First-principles data

We ran r2SCAN meta-GGA on Rb2KPb2F7 (C2/m) and found that its mean net atomic charge of Rb from Bader analysis is 0.90 e, its mean net atomic charge of K from Bader analysis is 0.91 e, its mean net atomic charge of Pb from Bader analysis is 1.55 e and its mean net atomic charge of F from Bader analysis is -0.83 e.
We ran r2SCAN meta-GGA on ScZr2Ti3N6 (C2/m) and found that its mean net atomic charge of Sc from Bader analysis is 1.77 e, its mean net atomic charge of Zr from Bader analysis is 2.02 e, its mean net atomic charge of Ti from Bader analysis is 1.84 e and its mean net atomic charge of N from Bader analysis is -1.89 e.
We ran r2SCAN+rVV10 on C12H12F8I2N2 (P21/c) and found that its mean net atomic charge of C from Bader analysis is 0.59 e, its mean net atomic charge of H from Bader analysis is 0.04 e, its mean net atomic charge of N from Bader analysis is -1.34 e, its mean net atomic charge of I from Bader analysis is 0.23 e and its mean net atomic charge of F from Bader analysis is -0.67 e.
When Rb3YTh2Te6 (C2/m) is calculated with r2SCAN+rVV10, the mean net atomic charge of Rb from Bader analysis is 0.76 e, the mean net atomic charge of Y from Bader analysis is 1.78 e, the mean net atomic charge of Th from Bader analysis is 1.91 e and the mean net atomic charge of Te from Bader analysis is -1.31 e.
When β-Zn2P2O7 (C2/m) is calculated with r2SCAN meta-GGA, the mean net atomic charge of Zn from Bader analysis is 1.47 e, the mean net atomic charge of P from Bader analysis is 3.90 e and the mean net atomic charge of O from Bader analysis is -1.53 e.
We ran r2SCAN meta-GGA on La6Ru2Ge (C2/c) and found that its mean net atomic charge of La from Bader analysis is 0.84 e, its mean net atomic charge of Ru from Bader analysis is -1.60 e and its mean net atomic charge of Ge from Bader analysis is -1.85 e.
When Tl3LaBr6 (P2_1/c) is calculated with r2SCAN+rVV10, the mean net atomic charge of Tl from Bader analysis is 0.70 e, the mean net atomic charge of La from Bader analysis is 2.00 e and the mean net atomic charge of Br from Bader analysis is -0.68 e.
When C2H8Cl2N4O2Zn (P-1) is calculated with r2SCAN+rVV10, the mean net atomic charge of Zn from Bader analysis is 1.26 e, the mean net atomic charge of C from Bader analysis is 2.04 e, the mean net atomic charge of O from Bader analysis is -1.28 e, the mean net atomic charge of N from Bader analysis is -1.31 e, the mean net atomic charge of H from Bader analysis is 0.48 e and the mean net atomic charge of Cl from Bader analysis is -0.68 e.
We ran r2SCAN meta-GGA on SrCu2In4 (Pnma) and found that its mean net atomic charge of Sr from Bader analysis is 1.31 e, its mean net atomic charge of Cu from Bader analysis is -0.50 e and its mean net atomic charge of In from Bader analysis is -0.08 e.
We ran r2SCAN+rVV10 on AuAlSe2 (P42/m) and found that its mean net atomic charge of Au from Bader analysis is -0.04 e, its mean net atomic charge of Al from Bader analysis is 2.22 e and its mean net atomic charge of Se from Bader analysis is -1.09 e.
When Sr2Pd6Bi (C2/m) is calculated with r2SCAN meta-GGA, the mean net atomic charge of Sr from Bader analysis is 1.38 e, the mean net atomic charge of Pd from Bader analysis is -0.48 e and the mean net atomic charge of Bi from Bader analysis is 0.15 e.
We ran r2SCAN+rVV10 on C16H12NiO12 (P-1) and found that its mean net atomic charge of Ni from Bader analysis is 1.37 e, its mean net atomic charge of H from Bader analysis is 0.47 e, its mean net atomic charge of C from Bader analysis is 0.48 e and its mean net atomic charge of O from Bader analysis is -1.22 e.
When La2Rh3IrAs4 (P-4m2) is calculated with r2SCAN meta-GGA, the mean net atomic charge of La from Bader analysis is 1.59 e, the mean net atomic charge of Rh from Bader analysis is -0.49 e, the mean net atomic charge of Ir from Bader analysis is -0.68 e and the mean net atomic charge of As from Bader analysis is -0.26 e.
We ran r2SCAN meta-GGA on La3Rh7Au2 (R-3m) and found that its mean net atomic charge of La from Bader analysis is 1.52 e, its mean net atomic charge of Rh from Bader analysis is -0.50 e and its mean net atomic charge of Au from Bader analysis is -0.53 e.
We ran r2SCAN+rVV10 on Y2PbAt2 (R-3m) and found that its mean net atomic charge of Y from Bader analysis is 1.73 e, its mean net atomic charge of Pb from Bader analysis is -2.05 e and its mean net atomic charge of At from Bader analysis is -0.71 e.
We ran r2SCAN meta-GGA on Y3Rh2AuZn3 (P-62m) and found that its mean net atomic charge of Y from Bader analysis is 1.67 e, its mean net atomic charge of Rh from Bader analysis is -1.67 e, its mean net atomic charge of Au from Bader analysis is -1.34 e and its mean net atomic charge of Zn from Bader analysis is -0.12 e.